Simulation summary

We ran r2SCAN meta-GGA on Sr₃H₅F [Cmcm] and found that its electron effective mass is 0.56 m_0.